First-principles data

Formula & Symmetry & Theory & Excess of the least direct gap over the band gap by DD-r2SCANH [eV] \\
\hline
orthorhombic CsCuZrSe$_3$ & Cmcm, no. 63 & DD-r2SCANH with spin-orbit coupling & 0.00 \\
rhombohedral ZnBeTe$_2$ & R3m, no. 160 & DD-r2SCANH with spin-orbit coupling & 0.40 \\